formula; symmetry; theory; remark; bulk elastic modulus [GPa]; experimental value
Ga₄AlAs₂PSb₂; Cm; PET-OMAD-S+D3(BJ) (machine-learned potential); -; 65; -
ScInO₃; R3c; DFT (LDA); -; 189; -
Sc₂BiAlO₆; R3̄; DFT (PBE); -; 140; -
LiBeIrCu; F4̄3m; DFT (PBEsol); -; 157; -
rock-salt zirconium monocarbide; -; r²SCAN+D3(BJ)-ATM; -; 235; bulk modulus 214.2 GPa (NaCl type (B1), 298 K, porous sample, density 6.118 g/cm3)
Hf₂CoAuSn₂; R3m; DFT (PBEsol); -; 139; -
Al₄P₂AsSb; R3m; DFT (PBE); -; 67; -
Cu2NiSn; Ama2; MACE-MPA-0 (machine-learned potential); -; 123; -
Cu₄In₃AlO₈; P2/m; DFT (PBEsol); -; 143; -
TiTaAl₂; Pmmm; DFT (PBEsol); -; 143; -
Sn4SiGe3O16; Immm; MACE-MPA-0 (machine-learned potential); -; 196; -
Al3PAs2; I-4m2; PET-OMAD-S (machine-learned potential); -; 72; -
NbMoV₈Si₆; I4̄2m; PET-MAD-S 1.6 (machine-learned potential); -; 186; -
In3GaAl4P6As2; Pm; PET-OMat-S+D3(BJ) (machine-learned potential); -; 73; -
RbKRe4As4; C2/m; PET-OMat-S (machine-learned potential); doubtful: it relaxed to a cell whose proportions differ from the given one's by over 8%; 75; -
TiV₂C₃; Immm; PET-MAD-S 1.6 (machine-learned potential); -; 233; -
Lu₄Se₃S; Pm3̄m; PET-OMAD-S (machine-learned potential); -; 86; -
ilmenite nickel titanium oxide; R3̄; DFT (r2SCAN); -; 203; -
HfTiN; Cmmm; PET-OMAD-S (machine-learned potential); -; 194; -
CdCl2; P-3m1; PBE+D3(BJ); -; 21; -
rock-salt barium sulphide; -; PET-OMat-S (machine-learned potential); -; 42; bulk modulus 55.1 GPa (powder, isothermal, pressure derivative assumed 5.5, static compression)
Sc₄AlGaN₆; Cmmm; PET-OMat-S (machine-learned potential); -; 194; -
ZnCdSn₂O₆; R3; DFT (r2SCAN); -; 155; -
cubic strontium stannate; -; DFT (r2SCAN); -; 167; -